Calculated properties

crystal  space group  method  lattice parameter along the a axis [angstrom]  unit cell dimension c [angstrom]  ρ [g/cm^3]  nearest-neighbor distance averaged over all atoms [angstrom]  mean interlayer distance [angstrom]
Ga2SeS  P63mc  PBE+D3(BJ)  3.692  15.71  4.486  2.418  7.853